[PBEsol against the same mixture] NaVO2(OH)2 (Fdd2, No. 43), compare: mixture: PBEsol decomposition energy ΔE_decomp (compound minus competing-phase mixture) = 46 meV per atom
[PBEsol against the same mixture] KRhP (P4/nmm), compare: mixture: PBEsol decomposition energy ΔE_decomp (compound minus competing-phase mixture) = -18 meV per atom
[PBEsol against the same mixture] Heusler Ni2ZrSn, compare: mixture: PBEsol decomposition energy ΔE_decomp (compound minus competing-phase mixture) = 46 meV per atom
[PBEsol against the same mixture] LaCuC (P4_2/mmc, No. 131), compare: mixture: PBEsol decomposition energy ΔE_decomp (compound minus competing-phase mixture) = 111 meV per atom
[PBEsol against the same mixture] V2Au6AlC (P2/m, No. 10), compare: mixture: PBEsol decomposition energy ΔE_decomp (compound minus competing-phase mixture) = 3 meV per atom
[PBEsol against the same mixture] TiGeSe (P4/nmm), compare: mixture: PBEsol decomposition energy ΔE_decomp (compound minus competing-phase mixture) = -11 meV per atom
[PBEsol against the same mixture] TiRe4OsN2 (P-3m1, No. 164), compare: mixture: PBEsol decomposition energy ΔE_decomp (compound minus competing-phase mixture) = 63 meV per atom
[PBEsol against the same mixture] Sr3MgV2O9 (P-3m1, No. 164), compare: mixture: PBEsol decomposition energy ΔE_decomp (compound minus competing-phase mixture) = 75 meV per atom
[PBEsol against the same mixture] Dy5Pd2Bi (I4/mcm, No. 140), compare: mixture: PBEsol decomposition energy ΔE_decomp (compound minus competing-phase mixture) = 1 meV per atom
[PBEsol against the same mixture] LaRh3B2 (P6/mmm, No. 191), compare: mixture: PBEsol decomposition energy ΔE_decomp (compound minus competing-phase mixture) = -6 meV per atom
[PBEsol against the same mixture] TaSiSb (P4/nmm, No. 129), compare: mixture: PBEsol decomposition energy ΔE_decomp (compound minus competing-phase mixture) = 36 meV per atom